r²SCAN with HSE06's shift run on amorphous Hf70Nb30 oxide (remark: a learned potential made the glass) finished: calculated optical band gap (Tauc) = 4.26 eV, index of refraction at 633 nm = 2.151
r²SCAN with HSE06's shift run on amorphous 90.1ZrO₂-4.7Bi₂O₃-5.2TiO₂ (mol%) (remark: a learned potential made the glass) finished: calculated optical band gap (Tauc) = 4.64 eV, index of refraction at 633 nm = 2.234